Calculated properties

- a-InGaZnO (In:Ga:Zn = 1:3:6), O atom (bonded to 1 Ga and 2 Zn; 3.19 Å from the defect) at an O vacancy with one H 2.9 Å away (charge -1; as H on metal; the missing O was bonded to 1 Ga and 3 Zn; the metals nearest to the vacant site are Zn at 1.7 Å, Ga at 1.7 Å, Zn at 1.7 Å, Zn at 2.6 Å and Zn at 2.9 Å): r2SCAN (remark: not checked against measurements; a learned potential made the glass; metals trap two of the electrons, and in HSE06 such forms are almost never as stable as charge +1; without the cell's charged background, about 0.2 eV higher per unit of positive charge; with the core hole its sign may differ) initial-state ΔBE(O 1s) vs. the O mean in the defect-free film -0.22 eV, ΔE_B(O 1s, initial state) with respect to the same site in the defect-free cell 0.02 eV
- clean monoclinic HfO₂(001) slab, O atom (bonded to Ru, and to 2 Hf of the surface; one of 2 alike) of intact adsorbed RuO4, coverage 0.95 per nm²: r²SCAN on r²SCAN+rVV10 geometries (remark: the surface is metastable, as it has a lower form; a bond of the surface opens) net Bader charge of the oxygen atom in the ground state -1.03 e, final-state Bader charge of O, including the core-hole charge -0.68 e, ΔN_Bader of the adsorbate (core-hole state minus ground state, overestimates charge transfer) 0.43, initial-state ΔBE(O 1s) range across like atoms (max − min) 0.10 eV
- MoO₂F₂(a) → MoOF₂(a) + O(a) on the Mo(110) surface with a preadsorbed oxygen density of 10.7 atoms/nm², 1.12 nm² cell: RPBE//rev-vdW-DF2 (remark: the layer rearranges into a higher form than its reference, and a lower one may exist; the layer has a lower arrangement that the search missed; the barrier may be far too high, as the path may not begin at the reactant's lowest pose) forward activation barrier from the adsorbed reactant 1.16 eV
- amorphous Ga-Zn oxide (Ga:Zn = 1:1), O atom (bonded to 2 Ga and 1 Zn; 3.39 Å from the defect) at interstitial H (charge +1; as a hydroxyl; nearest metals Ga at 2.4 Å, Zn at 2.4 Å, Ga at 3.0 Å, Zn at 3.1 Å and Zn at 3.5 Å): LAK on r²SCAN geometries (remark: such values missed their lab check; a learned potential made the glass) ¹⁷O C_Q -4.05 MHz